DFT results

At the r²SCAN level, substitutional Al on the Pd site in amorphous Pd80Si20 (averaged over sites) (remark: not checked against measurements; a learned potential made the glass) shows a substitutional energy with respect to bulk aluminum and bulk palladium of -0.89 eV.